Calculated properties

MgYIr2Ga2 in P-3m1 (-2% biaxial strain in the (0001) plane) was studied in BLYP, where its electronic density of states near the Fermi level (within about 0.2 eV) equals 0.322 states/eV per atom. body-centered cubic Li was studied in r²SCAN, where its electrical resistivity at 300 K equals 9.9 micro-ohm cm. Experimentally, it has a resistivity of 8.6 μΩ cm (293 K). Within r²SCAN, GaAl2PAs2 in I-4m2 (+2% uniaxial strain along [001]) is found to have a computed bandgap energy of 1.64 eV. La2CuSi in Pmmm was studied in optB88-vdW, where its electronic density of states near the Fermi level (within about 0.2 eV) equals 0.814 states/eV per atom. Within r²SCAN, NaGeCl3 in R3c is found to have a ΔE_f of -1.38 eV atom⁻¹. Within PBEsol, Ta2WSiC4 in P3m1 ((0001) in-plane biaxial strain of +1.6%, no out-of-plane cell relaxation) is found to have an electronic density of states near the Fermi level (within about 0.2 eV) of 0.506 states/eV per atom, a strain energy per atom of 9.367 meV atom⁻¹ and a direction-averaged in-plane stress σ_ip (positive for tension) of 7.040 GPa. Within HSE06, ordered BeZn1.5Cd0.5SeTe2 in C2 (+2% uniaxial deformation along [100], cell otherwise fixed) is found to have an average distance from each atom to its closest neighbor of 2.518 angstrom, a minimum first-shell distance around Be of 2.371 angstrom and a first-shell Be bond distance (max.) of 2.486 angstrom. TaFeNi2 in I4/mmm was studied in PET-OMat-S (machine-learned potential), where its highest zone-center phonon frequency of the computed cell equals 253.3 cm⁻¹. Within r²SCAN, W2CrMo3 in Amm2 is found to have a computed bandgap energy of 0.00 eV. Within M05-2X, Ca3SnSe4 in Cmmm is found to have a computed min. direct gap of 4.700 eV. ordered Mg0.25Cd0.75Se0.25Te0.5S0.25 in Pm was studied in PBEsol, where its volume equals 29.8 Å³/atom. Within GAM, BaY2O4 in Fd-3m is found to have a ΔE_f of -2.91 eV atom⁻¹. Within r2SCAN+D3(BJ)-ATM, Sr2O5I in C2 is found to have a ΔE_f of -1.87 eV atom⁻¹. WSTe in R3m was studied in r2SCAN+rVV10, where its computed bandgap energy equals 0.75 eV. SnSi3O8 in Pmmm (on the lattice of GeSi3O8) was studied in HSE06, where its computed min. direct gap equals 6.394 eV. Within PBEsol, ZrAgGa2 in P4/mmm (-1.5% (001) biaxial strain) is found to have a lowest ω_opt(Γ) (< 0 if imaginary) of 93.58 cm⁻¹. Within HSE06, ordered InP0.2As0.8 in R3m is found to have a ΔE_f of -0.35 eV atom⁻¹. CdAlAsSe in R3m was studied in r²SCAN, where its ΔE_f equals -0.68 eV atom⁻¹. Within revM06, ordered In0.75Ga0.25Te0.25S0.75 in Pm (+1% (001) biaxial strain) is found to have a computed min. direct gap of 3.502 eV. HfPtAg in I4mm was studied in LDA, where its volume equals 16.9 Å³/atom. Within PBEsol, Mg6ZrO8 in Fm-3m is found to have a Hill-averaged shear modulus G_H of 93.03 GPa, a VRH-averaged elastic modulus E of 226.1 GPa, an elastic tensor component C11 of 221.7 GPa, an elastic tensor component C12 of 87.72 GPa and an elastic tensor component C44 of 115.9 GPa. Within SevenNet-l3i5+D3(BJ) (machine-learned potential), Ag2O3 in Fdd2 (uniaxially strained by -1.5% along [001]) (remark: without LO-TO splitting) is found to have a maximum zone-center phonon frequency (no LO-TO splitting) of 524 cm⁻¹. PtIn2 in Fm-3m (+2.25% uniaxial strain along [110]) was studied in WC+SOC, where its electronic density of states near the Fermi level (within about 0.2 eV) equals 0.392 states/eV per atom and its average band velocity magnitude at E_F equals 10.73 10⁵ m/s. Within N12, Al4P2AsSb in Amm2 (+1.5% biaxial strain in the (001) plane) is found to have a volume of 22.7 Å³/atom.